First-principles data

Compound; Symmetry; System; Theory; Result
CaNi4O8; R-3m, no. 166; -1.5% strain along the [0001] axis, no transverse cell relaxation; r2SCAN meta-GGA; lowest zone-center optical phonon frequency (negative if imaginary) 148.7 cm-1
HfTiSi2S8; I-4m2, no. 119; -; DFT (PBEsol); "transverse acoustic velocity vT in polycrystalline form 3.475 km/s; θD^el 427.4 K"
Sn2Si3C4Ge; I-4m2, no. 119; -; TM; DOS within ~0.2 eV of EF 0.152 states/eV per atom
Y3Au2In; P4/mmm, no. 123; under biaxial strain of -2% in the (100) plane; PET-OMat-S (machine-learned potential); average volume per atom 24.1 A^3/atom